Relaxed structures from a DFT study of SiH2I2 adsorbed on Si-terminated NbSi2(10-12) precovered with 3.9 N(CH3)2 per nm²

They can include metastable forms and reference structures, such as a clean host or a free molecule. Learned potentials proposed many of the starting structures, and made any amorphous part.

A slab (C12H38I2N6Nb27Si61), relaxed in rev-vdW-DF2 with the first 45 atoms held:
146
Lattice="14.3393 0 0 -4.658 10.7008 0 0 0 27.5" pbc="T T F"
Si 10.837 1.617 6
Si 6.56 2.243 6.037
Si -0.275 5.184 6
Si 9.787 5.81 6.037
Si 2.952 8.751 6
Si -1.325 9.377 6.037
Si 13.782 0.504 6.487
Si 2.67 4.071 6.487
Si 5.897 7.638 6.487
Nb 8.364 0.541 6.881
Si 4.105 1.081 6.863
Nb 11.592 4.108 6.881
Si 7.332 4.648 6.863
Nb 0.479 7.674 6.881
Si 10.559 8.215 6.863
Nb 0.284 2.986 7.313
Nb 3.511 6.553 7.313
Nb 6.738 10.12 7.313
Nb 1.702 0.082 7.744
Nb 4.929 3.648 7.744
Nb 8.156 7.215 7.744
Si 9.119 3.031 7.763
Si -1.993 6.598 7.763
Si 1.234 10.165 7.763
Si 12.238 1.901 8.138
Si 1.126 5.468 8.138
Si 4.353 9.035 8.138
Si 6.803 2.023 8.588
Si 2.526 2.649 8.626
Si 10.03 5.59 8.588
Si 5.753 6.216 8.626
Si -1.082 9.157 8.588
Si 8.981 9.783 8.626
Si 9.748 0.911 9.076
Si -1.364 4.478 9.076
Si 1.863 8.045 9.076
Nb 4.331 0.947 9.47
Si 0.071 1.487 9.451
Nb 7.558 4.514 9.47
Si 3.298 5.054 9.451
Nb 10.785 8.081 9.47
Si 6.525 8.621 9.451
Nb 10.589 3.393 9.901
Nb -0.523 6.96 9.901
Nb 2.704 10.526 9.901
Nb 12.012 0.496 10.297
Si 5.106 3.461 10.326
Nb 0.891 4.068 10.318
Si 8.317 7.021 10.344
Nb 4.134 7.621 10.298
Si -2.804 10.579 10.295
Si 8.223 2.29 10.68
Si 11.436 5.872 10.706
Si 0.347 9.425 10.695
Si 1.74 6.68 11.147
Si 2.714 2.447 11.227
Si 12.842 3.062 11.165
Si 4.954 10.2 11.155
Si 9.148 9.561 11.302
Si 5.981 5.997 11.37
Si 5.706 1.354 11.651
Si -2.164 8.481 11.688
Si 8.97 4.931 11.776
Nb 0.301 1.366 11.99
Nb 3.549 4.974 11.997
Nb 6.735 8.542 12.04
Si 10.443 1.863 12.183
Si -0.588 5.382 12.175
Si 2.642 8.963 12.177
Nb 3.358 0.205 12.331
Nb 6.574 3.698 12.442
Nb 9.843 7.36 12.418
Nb 7.95 0.881 12.783
Si 12.198 0.278 12.893
Nb 11.29 4.417 12.864
Si 4.438 7.394 12.917
Nb 0.084 7.963 12.886
Si 1.136 3.673 12.96
Si -3.577 9.875 13.142
Si 4.027 2.751 13.277
Si 1.657 5.934 13.448
Si 7.541 6.326 13.356
Si -2.127 6.76 13.391
Si 1 10.304 13.353
Si 8.977 3.218 13.514
Si 12.932 2.478 13.778
Si 5.002 9.898 13.79
H 2.79 0.571 14.697
N -3.93 9.03 14.696
N 1.122 6.947 14.848
N 3.277 2.615 14.897
H 5.578 4.912 14.873
H 2.761 8.296 14.939
H 8.386 9.643 14.859
I 6.523 1.98 15.136
N 7.348 6.014 15.092
H -1.882 8.632 15.166
H -0.398 5.53 15.273
H 3.446 4.646 15.417
H 6.714 8.359 15.368
C 3.029 1.317 15.485
N 13.246 2.135 15.493
N 5.081 9.625 15.522
C 9.309 9.636 15.453
H 0.665 3.263 15.64
C 6.114 5.49 15.638
H 9.1 7.038 15.607
C 2.062 7.782 15.609
H 11.531 0.921 15.713
C -2.843 8.803 15.668
H 9.564 10.676 15.714
Si 9.041 3.255 15.848
C 0.23 6.259 15.799
C 3.396 3.658 15.9
I 11.177 4.79 15.878
H 5.424 6.29 15.972
H 3.305 10.632 16.033
H 3.89 0.915 16.058
C 8.225 6.593 16.097
C 6.114 8.846 16.144
H 2.151 1.356 16.154
H 1.493 8.535 16.181
C 12.278 1.447 16.327
C -0.107 2.826 16.288
H -0.419 6.993 16.304
H 2.644 7.164 16.321
H -3.077 7.925 16.295
H -2.739 9.682 16.332
H 9.129 9.068 16.376
H 9.577 2.014 16.468
H 4.295 3.534 16.538
H 6.313 4.833 16.504
C 4.138 10.107 16.509
H 2.52 3.643 16.574
H 0.824 5.728 16.566
H 7.727 7.356 16.713
H 8.578 5.823 16.799
H 5.676 8.073 16.802
H 6.773 9.47 16.779
H -0.551 3.634 16.906
H 8.254 3.939 16.916
H 12.785 0.708 16.978
H 0.38 2.117 16.988
H 11.743 2.146 16.996
H 3.732 9.259 17.094
H 9.28 0.092 17.23

A slab (C12H38I2N6Nb27Si61), relaxed in rev-vdW-DF2 with the first 45 atoms held:
146
Lattice="14.3393 0 0 -4.658 10.7008 0 0 0 27.5" pbc="T T F"
Si 10.837 1.617 6
Si 6.56 2.243 6.037
Si -0.275 5.184 6
Si 9.787 5.81 6.037
Si 2.952 8.751 6
Si -1.325 9.377 6.037
Si 13.782 0.504 6.487
Si 2.67 4.071 6.487
Si 5.897 7.638 6.487
Nb 8.364 0.541 6.881
Si 4.105 1.081 6.863
Nb 11.592 4.108 6.881
Si 7.332 4.648 6.863
Nb 0.479 7.674 6.881
Si 10.559 8.215 6.863
Nb 0.284 2.986 7.313
Nb 3.511 6.553 7.313
Nb 6.738 10.12 7.313
Nb 1.702 0.082 7.744
Nb 4.929 3.648 7.744
Nb 8.156 7.215 7.744
Si 9.119 3.031 7.763
Si -1.993 6.598 7.763
Si 1.234 10.165 7.763
Si 12.238 1.901 8.138
Si 1.126 5.468 8.138
Si 4.353 9.035 8.138
Si 6.803 2.023 8.588
Si 2.526 2.649 8.626
Si 10.03 5.59 8.588
Si 5.753 6.216 8.626
Si -1.082 9.157 8.588
Si 8.981 9.783 8.626
Si 9.748 0.911 9.076
Si -1.364 4.478 9.076
Si 1.863 8.045 9.076
Nb 4.331 0.947 9.47
Si 0.071 1.487 9.451
Nb 7.558 4.514 9.47
Si 3.298 5.054 9.451
Nb 10.785 8.081 9.47
Si 6.525 8.621 9.451
Nb 10.589 3.393 9.901
Nb -0.523 6.96 9.901
Nb 2.704 10.526 9.901
Nb 12.004 0.506 10.303
Si 5.073 3.422 10.299
Nb 0.889 4.072 10.304
Si 8.318 7.015 10.307
Nb 4.118 7.632 10.298
Si -2.797 10.555 10.309
Si 8.228 2.287 10.709
Si 11.452 5.849 10.725
Si 0.333 9.419 10.729
Si 4.936 10.182 11.133
Si 2.702 2.442 11.225
Si 12.827 3.063 11.198
Si 1.727 6.628 11.203
Si 9.174 9.584 11.207
Si 5.926 6.042 11.298
Si 5.71 1.32 11.719
Si 8.982 4.894 11.742
Si -2.138 8.459 11.73
Nb 0.313 1.381 12.013
Nb 3.547 4.945 12.008
Nb 6.785 8.549 11.98
Si 10.408 1.884 12.188
Si -0.715 5.45 12.207
Si 2.53 9.022 12.202
Nb 6.554 3.78 12.344
Nb 3.33 0.227 12.39
Nb 9.808 7.366 12.368
Si 12.246 0.341 12.91
Nb 7.948 0.846 12.879
Si 1.095 3.86 12.899
Nb 11.22 4.357 12.909
Si 4.345 7.418 12.934
Nb 0.109 7.936 12.897
Si 4.149 2.671 13.142
Si -3.748 9.784 13.137
Si 7.41 6.32 13.246
Si 5.125 9.856 13.514
Si 8.798 3.236 13.558
Si -2.298 6.791 13.582
Si 0.933 10.319 13.592
Si 13.05 2.623 13.845
Si 1.834 6.061 13.833
N 6.69 0.403 14.855
N 9.922 3.8 14.897
N -1.239 7.561 14.874
H 6.237 4.405 15.044
N 7.016 6.354 14.95
H -2.016 9.545 14.969
H 5.68 2.26 15.062
H 10.457 1.744 15.161
H 9.421 5.843 15.219
H 7.795 8.292 15.227
H 2.952 9.226 15.216
H 14.058 0.223 15.272
H 2.299 3.522 15.276
H -0.473 5.642 15.35
N -0.894 2.225 15.521
N 2.284 5.622 15.488
C 6.215 5.35 15.611
C -1.689 8.738 15.636
C 6.183 1.51 15.683
H 5.157 5.666 15.686
C 7.155 7.56 15.742
C 10.192 2.625 15.76
C 9.668 4.945 15.791
C 2.636 10.117 15.771
C -0.814 6.55 15.858
H 6.169 8.041 15.923
C -0.128 1.071 15.954
H 0.963 1.276 15.995
C 2.629 4.302 15.978
H 3.718 4.173 16.137
H 2.087 7.603 16.13
H 7.025 1.995 16.207
H -1.605 4.068 16.222
H -0.845 9.118 16.239
H -2.525 8.475 16.314
H 3.522 10.559 16.259
H 5.46 1.137 16.435
H 9.295 2.386 16.364
H 10.581 5.141 16.38
H 11.013 2.85 16.45
C -0.954 3.248 16.548
H 8.845 4.721 16.496
H -1.653 6.298 16.535
C 2.538 6.661 16.464
H 0.01 6.948 16.467
H 6.587 5.152 16.636
H 3.623 6.838 16.623
H 1.905 9.823 16.551
H 7.598 7.328 16.73
H 0.042 3.671 16.779
H 13.888 0.762 16.966
H 2.133 4.119 16.952
H 2.105 6.394 17.45
H 12.982 2.831 17.492
I 6.36 10.505 18.109
H 3.537 8.928 18.38
Si 4.742 9.05 19.24
I 5.62 6.792 19.63
H 4.415 9.65 20.559

A slab (C12H38I2N6Nb27Si61), relaxed in rev-vdW-DF2 with the first 45 atoms held:
146
Lattice="14.3393 0 0 -4.658 10.7008 0 0 0 27.5" pbc="T T F"
Si 10.837 1.617 6
Si 6.56 2.243 6.037
Si -0.275 5.184 6
Si 9.787 5.81 6.037
Si 2.952 8.751 6
Si -1.325 9.377 6.037
Si 13.782 0.504 6.487
Si 2.67 4.071 6.487
Si 5.897 7.638 6.487
Nb 8.364 0.541 6.881
Si 4.105 1.081 6.863
Nb 11.592 4.108 6.881
Si 7.332 4.648 6.863
Nb 0.479 7.674 6.881
Si 10.559 8.215 6.863
Nb 0.284 2.986 7.313
Nb 3.511 6.553 7.313
Nb 6.738 10.12 7.313
Nb 1.702 0.082 7.744
Nb 4.929 3.648 7.744
Nb 8.156 7.215 7.744
Si 9.119 3.031 7.763
Si -1.993 6.598 7.763
Si 1.234 10.165 7.763
Si 12.238 1.901 8.138
Si 1.126 5.468 8.138
Si 4.353 9.035 8.138
Si 6.803 2.023 8.588
Si 2.526 2.649 8.626
Si 10.03 5.59 8.588
Si 5.753 6.216 8.626
Si -1.082 9.157 8.588
Si 8.981 9.783 8.626
Si 9.748 0.911 9.076
Si -1.364 4.478 9.076
Si 1.863 8.045 9.076
Nb 4.331 0.947 9.47
Si 0.071 1.487 9.451
Nb 7.558 4.514 9.47
Si 3.298 5.054 9.451
Nb 10.785 8.081 9.47
Si 6.525 8.621 9.451
Nb 10.589 3.393 9.901
Nb -0.523 6.96 9.901
Nb 2.704 10.526 9.901
Nb 12.002 0.495 10.296
Si 5.081 3.422 10.297
Nb 0.89 4.068 10.296
Si 8.315 7.013 10.305
Nb 4.115 7.63 10.299
Si -2.786 10.581 10.305
Si 8.225 2.285 10.714
Si 11.454 5.852 10.712
Si 0.334 9.412 10.724
Si 12.82 3.048 11.139
Si 4.944 10.183 11.13
Si 2.724 2.443 11.216
Si 1.724 6.62 11.198
Si 5.923 6.026 11.28
Si 9.171 9.609 11.293
Si 5.714 1.323 11.729
Si 8.944 4.895 11.748
Si -2.125 8.45 11.752
Nb 0.331 1.405 11.98
Nb 3.55 4.934 12.009
Nb 6.788 8.542 11.986
Si 10.422 1.891 12.184
Si -0.713 5.452 12.175
Si 2.526 9.023 12.185
Nb 6.557 3.77 12.349
Nb 3.356 0.219 12.367
Nb 9.798 7.352 12.357
Si 12.259 0.294 12.927
Nb 7.957 0.835 12.889
Si 1.115 3.881 12.882
Nb 11.183 4.396 12.89
Si 4.318 7.393 12.93
Nb 0.121 7.902 12.909
Si 4.132 2.65 13.162
Si 7.334 6.326 13.268
Si -3.695 9.872 13.275
Si 13.016 2.707 13.524
Si 5.055 9.776 13.504
Si 8.811 3.199 13.574
Si -2.307 6.797 13.585
Si 0.936 10.309 13.583
Si 1.864 6.062 13.846
N 6.69 0.369 14.86
N 9.959 3.86 14.865
N 6.784 6.242 14.94
N -1.15 7.35 14.905
H 6.5 4.163 14.985
N -3.991 10.041 14.998
H 1.648 1.2 15.109
H 10.656 1.859 15.123
H 5.654 2.207 15.1
H 2.363 3.501 15.209
H -0.642 5.288 15.174
H 9.216 5.825 15.186
H 2.932 9.179 15.19
H -1.652 9.39 15.225
H 9.367 8.204 15.251
H 7.019 8.301 15.265
H 5.069 5.11 15.481
C 6.175 5.069 15.527
N 2.294 5.591 15.498
C 0.977 0.568 15.709
C 6.19 1.466 15.705
C 10.462 2.761 15.72
C 9.617 4.983 15.756
C -0.835 6.19 15.771
C 6.596 7.418 15.761
C -1.369 8.504 15.795
C 9.539 9.148 15.789
C 2.633 10.067 15.759
H 0.058 1.154 15.93
H 5.518 7.622 15.938
C 2.373 4.244 16.021
H 8.55 9.603 16.006
H 7.04 1.959 16.209
H 11.398 3.076 16.209
H 2.241 7.58 16.16
H 3.526 10.493 16.245
H 10.529 5.312 16.282
H -0.429 8.714 16.336
H 0.05 6.415 16.379
H 5.494 1.077 16.474
H 9.715 2.514 16.501
H 8.873 4.671 16.513
H -1.683 5.988 16.452
C 2.518 6.586 16.527
H -2.154 8.28 16.542
H 1.911 9.775 16.547
H 3.304 4.093 16.602
H 6.482 4.949 16.586
H 1.469 0.341 16.677
H 1.519 4.025 16.698
H 6.352 10.646 16.672
H 3.579 6.614 16.85
H 7.082 7.288 16.75
H 10.02 8.923 16.764
H 1.913 6.375 17.433
Si 6.652 10.474 18.12
H 7.36 9.2 18.402
I 12.746 1.617 18.875
I 4.523 10.436 19.348

A slab (C12H38I2N6Nb27Si61), relaxed in rev-vdW-DF2 with the first 45 atoms held:
146
Lattice="14.3393 0 0 -4.658 10.7008 0 0 0 27.5" pbc="T T F"
Si 10.837 1.617 6
Si 6.56 2.243 6.037
Si -0.275 5.184 6
Si 9.787 5.81 6.037
Si 2.952 8.751 6
Si -1.325 9.377 6.037
Si 13.782 0.504 6.487
Si 2.67 4.071 6.487
Si 5.897 7.638 6.487
Nb 8.364 0.541 6.881
Si 4.105 1.081 6.863
Nb 11.592 4.108 6.881
Si 7.332 4.648 6.863
Nb 0.479 7.674 6.881
Si 10.559 8.215 6.863
Nb 0.284 2.986 7.313
Nb 3.511 6.553 7.313
Nb 6.738 10.12 7.313
Nb 1.702 0.082 7.744
Nb 4.929 3.648 7.744
Nb 8.156 7.215 7.744
Si 9.119 3.031 7.763
Si -1.993 6.598 7.763
Si 1.234 10.165 7.763
Si 12.238 1.901 8.138
Si 1.126 5.468 8.138
Si 4.353 9.035 8.138
Si 6.803 2.023 8.588
Si 2.526 2.649 8.626
Si 10.03 5.59 8.588
Si 5.753 6.216 8.626
Si -1.082 9.157 8.588
Si 8.981 9.783 8.626
Si 9.748 0.911 9.076
Si -1.364 4.478 9.076
Si 1.863 8.045 9.076
Nb 4.331 0.947 9.47
Si 0.071 1.487 9.451
Nb 7.558 4.514 9.47
Si 3.298 5.054 9.451
Nb 10.785 8.081 9.47
Si 6.525 8.621 9.451
Nb 10.589 3.393 9.901
Nb -0.523 6.96 9.901
Nb 2.704 10.526 9.901
Nb 12.003 0.502 10.291
Si 5.072 3.421 10.3
Nb 0.889 4.071 10.307
Si 8.319 7.015 10.308
Nb 4.117 7.629 10.297
Si -2.801 10.558 10.313
Si 8.227 2.288 10.709
Si 11.45 5.849 10.726
Si 0.33 9.421 10.729
Si 4.934 10.178 11.131
Si 2.705 2.443 11.231
Si 12.83 3.061 11.202
Si 1.726 6.626 11.2
Si 9.182 9.586 11.213
Si 5.928 6.042 11.3
Si 5.71 1.32 11.724
Si 8.982 4.893 11.745
Si -2.146 8.469 11.737
Nb 0.315 1.376 12.013
Nb 3.55 4.947 12.008
Nb 6.784 8.547 11.977
Si 10.398 1.891 12.182
Si -0.714 5.446 12.199
Si 2.525 9.024 12.201
Nb 6.554 3.781 12.348
Nb 3.333 0.228 12.397
Nb 9.803 7.367 12.37
Si 12.223 0.32 12.872
Nb 7.953 0.845 12.878
Si 1.092 3.849 12.912
Nb 11.219 4.352 12.906
Si 4.336 7.419 12.931
Nb 0.109 7.933 12.895
Si 4.149 2.672 13.15
Si -3.755 9.79 13.166
Si 7.401 6.32 13.261
Si 5.119 9.845 13.512
Si 8.793 3.239 13.572
Si -2.301 6.785 13.564
Si 0.937 10.32 13.604
Si 12.966 2.511 13.842
Si 1.835 6.065 13.825
N 6.71 0.407 14.858
N 9.926 3.827 14.897
N -1.233 7.515 14.865
N 6.994 6.395 14.964
H -1.97 9.513 14.998
H 5.707 2.271 15.055
H 6.088 4.501 15.066
H 10.454 1.776 15.202
H 9.423 5.874 15.182
H 7.911 8.27 15.235
H 2.962 9.228 15.231
H 8.676 10.605 15.154
H 2.357 3.562 15.297
H -0.489 5.581 15.294
N 13.346 1.991 15.488
N 2.278 5.663 15.489
C 6.149 5.439 15.641
C -1.655 8.687 15.648
C 6.228 1.532 15.675
H 5.117 5.823 15.749
C 10.237 2.682 15.784
C 9.666 4.986 15.77
C -0.845 6.469 15.828
C 7.217 7.591 15.753
C 2.656 10.125 15.781
H 6.27 8.145 15.939
C 13.525 0.633 15.954
C 2.618 4.356 16.012
H 1.982 7.638 16.11
H 7.084 2.026 16.167
H -0.972 3.962 16.214
H 3.696 4.257 16.249
H 0.22 0.46 16.318
H -2.489 8.43 16.328
H -0.801 9.039 16.253
H 3.547 10.566 16.26
H 11.107 2.926 16.407
H 10.577 5.191 16.359
H 5.53 1.172 16.456
H 9.377 2.477 16.451
H 8.838 4.774 16.474
H -1.707 6.195 16.467
C 2.458 6.717 16.466
H -0.041 6.841 16.479
C -0.747 2.944 16.551
H 1.929 9.844 16.568
H 6.537 5.206 16.654
H 3.528 6.938 16.663
H 7.649 7.327 16.74
H 12.827 0.411 16.788
H 0.308 2.911 16.885
H 2.06 4.169 16.95
H 12.963 2.727 17.439
H 1.999 6.438 17.435
I 2.939 0.948 18.121
I 9.916 8.678 18.873
H -0.088 1.175 19.259
Si 1.028 0.221 19.479
H 1.453 0.187 20.902

A slab (C12H38I2N6Nb27Si61), relaxed in rev-vdW-DF2 with the first 45 atoms held:
146
Lattice="14.3393 0 0 -4.658 10.7008 0 0 0 27.5" pbc="T T F"
Si 10.837 1.617 6
Si 6.56 2.243 6.037
Si -0.275 5.184 6
Si 9.787 5.81 6.037
Si 2.952 8.751 6
Si -1.325 9.377 6.037
Si 13.782 0.504 6.487
Si 2.67 4.071 6.487
Si 5.897 7.638 6.487
Nb 8.364 0.541 6.881
Si 4.105 1.081 6.863
Nb 11.592 4.108 6.881
Si 7.332 4.648 6.863
Nb 0.479 7.674 6.881
Si 10.559 8.215 6.863
Nb 0.284 2.986 7.313
Nb 3.511 6.553 7.313
Nb 6.738 10.12 7.313
Nb 1.702 0.082 7.744
Nb 4.929 3.648 7.744
Nb 8.156 7.215 7.744
Si 9.119 3.031 7.763
Si -1.993 6.598 7.763
Si 1.234 10.165 7.763
Si 12.238 1.901 8.138
Si 1.126 5.468 8.138
Si 4.353 9.035 8.138
Si 6.803 2.023 8.588
Si 2.526 2.649 8.626
Si 10.03 5.59 8.588
Si 5.753 6.216 8.626
Si -1.082 9.157 8.588
Si 8.981 9.783 8.626
Si 9.748 0.911 9.076
Si -1.364 4.478 9.076
Si 1.863 8.045 9.076
Nb 4.331 0.947 9.47
Si 0.071 1.487 9.451
Nb 7.558 4.514 9.47
Si 3.298 5.054 9.451
Nb 10.785 8.081 9.47
Si 6.525 8.621 9.451
Nb 10.589 3.393 9.901
Nb -0.523 6.96 9.901
Nb 2.704 10.526 9.901
Nb 12.004 0.491 10.302
Si 5.111 3.446 10.318
Nb 0.882 4.069 10.306
Si 8.317 7.014 10.309
Nb 4.116 7.619 10.284
Si -2.813 10.58 10.31
Si 8.233 2.29 10.705
Si 11.444 5.856 10.715
Si 0.324 9.432 10.701
Si 4.951 10.181 11.128
Si 2.665 2.425 11.172
Si 12.837 3.058 11.184
Si 1.712 6.611 11.172
Si 5.92 6.009 11.315
Si 9.167 9.601 11.307
Si 5.742 1.337 11.684
Si 8.979 4.867 11.74
Si -2.127 8.459 11.741
Nb 0.324 1.377 11.993
Nb 3.53 4.937 11.993
Nb 6.774 8.526 12.005
Si 2.565 8.967 12.144
Si 10.444 1.878 12.195
Si -0.717 5.431 12.161
Nb 3.364 0.216 12.337
Nb 9.801 7.35 12.373
Nb 6.551 3.749 12.455
Nb 7.986 0.804 12.846
Si 12.259 0.304 12.909
Si 1.094 3.877 12.932
Nb 11.223 4.371 12.867
Si 4.304 7.368 12.907
Nb 0.129 7.905 12.882
Si 4.156 2.652 13.081
Si 7.401 6.273 13.263
Si -3.642 9.838 13.347
Si 1.012 10.322 13.444
Si 5.023 9.73 13.542
Si 8.847 3.172 13.559
Si -2.298 6.816 13.57
Si 13.019 2.555 13.808
Si 1.921 6.176 13.794
N 9.949 3.865 14.841
N -1.048 7.299 14.85
H 1.865 1.368 14.859
N 6.987 6.77 14.899
H 8.56 8.138 14.911
H 9.3 5.862 14.986
H -0.919 5.202 15.051
H 5.182 5.715 15.129
N -3.461 10.071 15.089
H 10.605 1.888 15.256
H -1.297 9.36 15.261
I 5.471 2.818 15.354
H 12.659 0.156 15.494
Si 7.674 0.532 15.475
N -0.904 2.115 15.482
N 2.311 6.016 15.5
C 1.817 0.583 15.627
H 2.567 3.93 15.616
C 9.555 5.03 15.643
C 7.834 7.697 15.611
C -0.851 6.097 15.678
C 5.932 6.238 15.734
H 2.257 8.112 15.719
C -0.922 8.461 15.748
C 10.418 2.833 15.781
H 0.291 3.797 15.827
H 10.572 8.1 15.799
H 2.847 0.388 15.988
H 0.138 8.611 15.997
H 7.242 8.514 16.054
C 12.917 0.968 16.193
H 0.128 6.12 16.169
C -3.824 9.141 16.15
H 1.941 10.425 16.168
H 11.345 3.179 16.256
C 2.616 4.821 16.255
H 8.699 4.792 16.303
H 10.412 5.337 16.27
H 5.439 7.066 16.269
C 2.409 7.207 16.325
H 7.852 1.672 16.433
C -0.333 3.092 16.385
H -1.644 6.046 16.449
H 8.391 7.201 16.432
H 1.245 0.964 16.484
H 6.326 5.532 16.494
H 9.501 9.325 16.532
H 9.659 2.652 16.562
H 3.628 4.873 16.696
H -1.465 8.275 16.688
I 4.977 9.881 16.693
H 12.01 1.195 16.784
H 3.403 7.278 16.794
H 13.668 0.595 16.909
H -1.093 3.666 16.957
H -3.14 9.256 17.004
H 0.31 2.593 17.132
H 1.906 4.693 17.097
H 1.662 7.204 17.147

A slab (C12H38I2N6Nb27Si61), relaxed in rev-vdW-DF2 with the first 45 atoms held:
146
Lattice="14.3393 0 0 -4.658 10.7008 0 0 0 27.5" pbc="T T F"
Si 10.837 1.617 6
Si 6.56 2.243 6.037
Si -0.275 5.184 6
Si 9.787 5.81 6.037
Si 2.952 8.751 6
Si -1.325 9.377 6.037
Si 13.782 0.504 6.487
Si 2.67 4.071 6.487
Si 5.897 7.638 6.487
Nb 8.364 0.541 6.881
Si 4.105 1.081 6.863
Nb 11.592 4.108 6.881
Si 7.332 4.648 6.863
Nb 0.479 7.674 6.881
Si 10.559 8.215 6.863
Nb 0.284 2.986 7.313
Nb 3.511 6.553 7.313
Nb 6.738 10.12 7.313
Nb 1.702 0.082 7.744
Nb 4.929 3.648 7.744
Nb 8.156 7.215 7.744
Si 9.119 3.031 7.763
Si -1.993 6.598 7.763
Si 1.234 10.165 7.763
Si 12.238 1.901 8.138
Si 1.126 5.468 8.138
Si 4.353 9.035 8.138
Si 6.803 2.023 8.588
Si 2.526 2.649 8.626
Si 10.03 5.59 8.588
Si 5.753 6.216 8.626
Si -1.082 9.157 8.588
Si 8.981 9.783 8.626
Si 9.748 0.911 9.076
Si -1.364 4.478 9.076
Si 1.863 8.045 9.076
Nb 4.331 0.947 9.47
Si 0.071 1.487 9.451
Nb 7.558 4.514 9.47
Si 3.298 5.054 9.451
Nb 10.785 8.081 9.47
Si 6.525 8.621 9.451
Nb 10.589 3.393 9.901
Nb -0.523 6.96 9.901
Nb 2.704 10.526 9.901
Nb 12.014 0.51 10.332
Si 5.079 3.422 10.297
Nb 0.894 4.078 10.288
Si 8.313 7.013 10.313
Nb 4.117 7.634 10.287
Si -2.795 10.574 10.306
Si 8.234 2.286 10.701
Si 11.446 5.853 10.718
Si 0.341 9.417 10.711
Si 4.941 10.178 11.128
Si 2.703 2.437 11.202
Si 12.827 3.08 11.192
Si 1.727 6.636 11.183
Si 5.91 6.002 11.253
Si 9.137 9.588 11.268
Si 5.706 1.317 11.716
Si 8.958 4.91 11.749
Si -2.144 8.447 11.722
Nb 0.311 1.422 11.996
Nb 3.527 4.942 12.012
Nb 6.756 8.524 12.011
Si 10.472 1.852 12.233
Si -0.707 5.454 12.201
Si 2.537 9.017 12.195
Nb 6.564 3.749 12.335
Nb 3.348 0.216 12.37
Nb 9.781 7.356 12.378
Nb 7.946 0.848 12.865
Si 1.144 3.946 12.873
Nb 11.231 4.388 12.894
Si 4.356 7.451 12.905
Nb 0.108 7.935 12.87
Si 12.378 0.376 13.074
Si 4.11 2.657 13.133
Si -3.702 9.877 13.125
Si 7.272 6.286 13.251
Si 8.872 3.215 13.481
Si 5.223 10.021 13.532
Si -2.295 6.808 13.565
Si 0.951 10.302 13.561
Si 1.964 6.249 13.845
Si -1.024 2.953 13.899
H 9.935 9.685 14.596
H 6.849 3.815 14.659
H 7.951 8.377 14.684
N 6.651 0.385 14.845
N 9.886 3.908 14.834
N 6.64 5.916 14.85
N -1.201 7.553 14.834
H -1.863 9.582 14.908
H 1.07 1.321 14.984
H 5.486 2.143 15.097
H 9.269 5.94 15.072
H 10.575 1.921 15.175
H 3.002 9.247 15.202
H 2.759 3.816 15.311
H 5.251 4.377 15.269
C 6.336 4.579 15.288
H -0.53 5.597 15.346
H 6.14 7.885 15.407
Si 8.339 9.686 15.355
N -0.474 2.65 15.543
N 2.299 5.864 15.53
C -1.532 8.782 15.585
C 6.068 1.433 15.696
C 10.174 2.771 15.737
C 9.584 5.083 15.674
C -0.891 6.509 15.836
C 6.056 6.863 15.777
C 2.639 10.121 15.756
C 0.597 1.729 15.889
H 4.979 6.647 15.909
C 2.678 4.585 16.091
H -0.622 9.139 16.099
H 6.873 1.967 16.227
H 10.495 5.371 16.221
H 1.743 7.78 16.168
H 9.254 2.443 16.258
H 6.701 4.396 16.321
H -2.319 8.59 16.331
H 3.496 10.6 16.251
H 5.388 0.985 16.446
H 8.8 4.855 16.418
H -1.794 6.282 16.431
H 0.224 0.893 16.51
H 1.379 2.24 16.48
H 10.901 3.065 16.5
H 12.571 4.031 16.46
H -0.123 6.877 16.525
H 1.921 9.799 16.533
H 3.647 4.646 16.625
C 2.261 6.895 16.55
C -1.018 3.281 16.731
H 1.925 4.257 16.833
H 6.549 6.81 16.767
I 6.224 10.29 16.846
H 3.275 7.202 16.875
H -0.215 3.793 17.297
H 12.862 2.538 17.411
I 9.525 8.562 17.45
H 1.728 6.535 17.451
